Calculated properties

| Compound | Symmetry | Theory | Remark | Result |
|---|---|---|---|---|
| tetragonal CuLa3N3 | P4/mmm, no. 123 | DFT (PBEsol) | - | elastic constant C33 289.1 GPa; elastic constant C44 46.37 GPa; Poisson's ratio (Hill average) 0.281; longitudinal speed of sound in a polycrystal 5.392 km/s; transverse speed of sound in a polycrystal 2.974 km/s; elastic Debye temperature 382.0 K |
| hexagonal Zn2Pt3Sr | P6/mmm, no. 191 | DFT (PBEsol) | - | elastic constant C33 251.3 GPa; elastic constant C44 61.17 GPa; Drude plasma energy (mean over directions) 5.362 eV; Drude plasma energy (in the basal plane) 3.878 eV; Drude plasma energy (along c) 7.496 eV; resistivity times mean free path, ρλ (mean over directions) 13.30 10⁻¹⁶ Ω m² |
| trigonal AlNaRb2F6 | P-3m1, no. 164 | DFT (PBEsol) | - | elastic constant C33 54.03 GPa; elastic constant C44 5.59 GPa; Poisson's ratio (Hill average) 0.223; longitudinal speed of sound in a polycrystal 3.049 km/s; transverse speed of sound in a polycrystal 1.821 km/s; elastic Debye temperature 230.6 K |
| In2BC2 | I4/mmm | HSE12 | - | elastic constant C33 406.6 GPa; elastic constant C44 52.33 GPa; Poisson's ratio (Hill average) 0.273; longitudinal speed of sound in a polycrystal 5.659 km/s; transverse speed of sound in a polycrystal 3.164 km/s; elastic Debye temperature 442.8 K |
| hexagonal Sn2Al3RhTi3 | P-62m, no. 189 | DFT (PBEsol) | - | elastic constant C33 162.5 GPa; elastic constant C44 62.36 GPa; Poisson's ratio (Hill average) 0.346; longitudinal speed of sound in a polycrystal 5.239 km/s; transverse speed of sound in a polycrystal 2.545 km/s; elastic Debye temperature 328.7 K |
| hexagonal Al3PtHf3Si2 | P-62m, no. 189 | DFT (PBEsol) | - | elastic constant C33 218.1 GPa; elastic constant C44 85.17 GPa; Poisson's ratio (Hill average) 0.341; longitudinal speed of sound in a polycrystal 4.712 km/s; transverse speed of sound in a polycrystal 2.315 km/s; elastic Debye temperature 304.4 K |
| tetragonal Rh2CdMgN2 | P4/mmm, no. 123 | DFT (PBEsol) | - | elastic constant C33 660.1 GPa; elastic constant C44 34.98 GPa; Poisson's ratio (Hill average) 0.342; longitudinal speed of sound in a polycrystal 5.358 km/s; transverse speed of sound in a polycrystal 2.628 km/s; elastic Debye temperature 370.4 K |
| trigonal HfLi2P2 | P-3m1, no. 164 | BEEF-vdW | - | elastic constant C33 122.3 GPa; elastic constant C44 43.88 GPa; Poisson's ratio (Hill average) 0.242; longitudinal speed of sound in a polycrystal 5.134 km/s; transverse speed of sound in a polycrystal 2.994 km/s; elastic Debye temperature 387.4 K |
| rhombohedral In2BiRbI6 | R3, no. 146 | HISS | - | elastic constant C33 11.81 GPa; elastic constant C44 3.97 GPa; Poisson's ratio (Hill average) 0.423; longitudinal speed of sound in a polycrystal 1.720 km/s; transverse speed of sound in a polycrystal 0.628 km/s; elastic Debye temperature 57.90 K |
| hexagonal HfNbS4 | P-6m2, no. 187 | DFT-LDA | - | elastic constant C33 59.81 GPa; elastic constant C44 5.36 GPa; Poisson's ratio (Hill average) 0.329 |
| hexagonal Nb2Zr3HfN6 | P-6m2, no. 187 | DFT (PBEsol) | - | elastic constant C33 565.5 GPa; elastic constant C44 137.6 GPa; Poisson's ratio (Hill average) 0.261; longitudinal speed of sound in a polycrystal 7.559 km/s; transverse speed of sound in a polycrystal 4.299 km/s; elastic Debye temperature 635.3 K |
| trigonal VNb2C3 | P-3m1, no. 164 | HSE06 hybrid DFT | - | elastic constant C33 572.0 GPa; elastic constant C44 248.2 GPa; Poisson's ratio (Hill average) 0.226; longitudinal speed of sound in a polycrystal 9.231 km/s; transverse speed of sound in a polycrystal 5.489 km/s; elastic Debye temperature 832.5 K |
| rhombohedral SnCdK2Cl6 | R-3, no. 148 | DFT (PBEsol) | - | elastic constant C33 28.92 GPa; elastic constant C44 8.33 GPa; highest zone-centre vibration of the computed cell 253.6 cm⁻¹; Poisson's ratio (Hill average) 0.366; longitudinal speed of sound in a polycrystal 3.569 km/s; transverse speed of sound in a polycrystal 1.641 km/s |
| trigonal AlSi2HS | P3m1, no. 156 | rev-vdW-DF2 | - | elastic constant C33 24.60 GPa; elastic constant C44 12.18 GPa; Poisson's ratio (Hill average) 0.213 |
| trigonal Pb2Au2ScCa | P-3m1, no. 164 | DFT (PBEsol) | doubtful: it relaxed to a cell whose proportions differ from the given one's by over 8% | elastic constant C33 56.72 GPa; elastic constant C44 21.96 GPa; Poisson's ratio (Hill average) 0.365; longitudinal speed of sound in a polycrystal 2.774 km/s; transverse speed of sound in a polycrystal 1.278 km/s; elastic Debye temperature 150.1 K |
| rhombohedral V2TiC2 | R-3m, no. 166 | HSE06 hybrid DFT | - | elastic constant C33 529.5 GPa; elastic constant C44 123.8 GPa; Poisson's ratio (Hill average) 0.247; longitudinal speed of sound in a polycrystal 9.174 km/s; transverse speed of sound in a polycrystal 5.316 km/s; elastic Debye temperature 806.7 K |